Task: estimate the PBEsol ΔSCF on r2SCAN+rVV10 geometries result for a surface Co atom (bonded to 9 Co, and to N of the adsorbate; 0.1 Å above the adsorbate-free surface's top heavy atom; one of 3 alike) beside the adsorbed product of the step NMe2* → NMe* + CH3* (earlier: NMe2 is adsorbed alone) on bare Co(0001) (coverage 1.19 per nm²) (remark: its lab check passed, but had no case like this; its calibration, in a metal, may not carry over; the product may have lower forms; about the mean of a spin-split line).
Answer: core-level Co 2p3/2 binding energy (from the Fermi level, calibrated to one measured line) 778.31 eV